DFT results

Task: estimate the DFT-r2SCAN result for TlBa2SbO6 (space group P-3m1, No. 164).
Answer: formation energy -2.1 eV/atom

Q: What does DFT-PBE give for Ir5Cd2ZnB2 (space group P4/mbm, No. 127)?
A: The formation energy is -0.1 eV/atom.

Q: What does DFT-HSE06 give for CaAuSb (space group F-43m, No. 216)?
A: The formation energy is -0.9 eV/atom.

Q: What does DFT-PBEsol give for BaV2As2 (space group I4/mmm, No. 139)?
A: The formation energy is -0.7 eV/atom.

Q: What does r2SCAN+rVV10 give for DyBS3 (space group R-3)?
A: The formation energy is -1.3 eV/atom.

Q: What does DFT-r2SCAN give for KAuSe (space group Cmcm, No. 63)?
A: The formation energy is -0.8 eV/atom.

Q: What does DFT-r2SCAN give for CuAlF5 (space group Pmmm)?
A: The formation energy is -3.0 eV/atom.

Task: estimate the DFT-PBE result for CrCoB2 (space group Pmc21, No. 26).
Answer: formation energy -0.4 eV/atom

Q: What does DFT-r2SCAN give for U3O6F (space group P21/m, No. 11)?
A: The formation energy is -3.7 eV/atom.

Q: What does DFT-r2SCAN give for Li2Mg5Ni3O10 (space group P-1, No. 2)?
A: The formation energy is -2.2 eV/atom.

Experimentally, CaMgSiO4 (monticellite, Pnma) has a formation enthalpy of -528.7 kcal/mol (single crystal, 298 K).
Task: estimate the DFT-r2SCAN result for CaMgSiO4 (space group C2/c, No. 15).
Answer: formation energy -3.2 eV/atom

Task: estimate the r2SCAN+rVV10 result for trirutile Li2GeF6.
Answer: formation energy -3.0 eV/atom

As measured, BeCO3 (phase not stated) has a formation enthalpy of -245 kcal/mol (298.15 K).
Task: estimate the DFT-r2SCAN result for BeCO3 (space group Fddd, No. 70).
Answer: formation energy -2.0 eV/atom

Q: What does r2SCAN+rVV10 give for Ca7Sb3ON (space group Cmmm, No. 65)?
A: The formation energy is -1.6 eV/atom.

Task: estimate the DFT-r2SCAN result for RbU2Se6 (space group Immm, No. 71).
Answer: formation energy -1.4 eV/atom

Measurements on CaF2 (fluorite, Fm-3m) find a formation enthalpy of -1228 kJ/mol, or -4.2425 eV/atom (298.15 K).
Q: What does DFT-PBE give for CaF2 (space group P63/mmc)?
A: The formation energy is -3.7 eV/atom.

Q: What does DFT-r2SCAN give for Hf2ZrFe5 (space group R-3m, No. 166)?
A: The formation energy is -0.2 eV/atom.

Task: estimate the r2SCAN+rVV10 result for Cs2PdPb5 (space group I4/mcm).
Answer: formation energy -0.3 eV/atom

Q: What does DFT-r2SCAN give for Mo2P3 (space group P-6m2, No. 187)?
A: The formation energy is -0.6 eV/atom.

Measurements on Mn2O3 (phase not stated) find a formation enthalpy of -971.1 kJ/mol, or -2.013 eV/atom (298 K).
Q: What does DFT-PBE give for Mn2O3 (space group R-3, No. 148)?
A: The formation energy is -1.6 eV/atom.

Q: What does r2SCAN+rVV10 give for Cs2Mn7As4Te2 (space group Cmm2, No. 35)?
A: The formation energy is -0.7 eV/atom.

Q: What does DFT-r2SCAN give for ReSbO6 (space group R-3, No. 148)?
A: The formation energy is -1.5 eV/atom.

Q: What does DFT-r2SCAN give for SrTh2PN5 (space group I4/mcm, No. 140)?
A: The formation energy is -1.6 eV/atom.

Task: estimate the DFT-r2SCAN result for Sm4Mn2FeB6 (space group R-3m).
Answer: formation energy -0.3 eV/atom